{"formula": "model 2 of the Σ5(310) boundary in copper", "xc": "DFT (r2SCAN)", "specific grain-boundary energy [J/m2]": 1.279, "grain boundary excess volume [Å]": 0.283, "specific GB resistivity γ [fΩ m²]": 0.206}
{"formula": "grain boundary on the (20-21) plane in Ru", "xc": "DFT (r2SCAN)", "specific grain-boundary energy [J/m2]": 1.01, "grain boundary excess volume [Å]": 0.103, "specific GB resistivity γ [fΩ m²]": 0.479}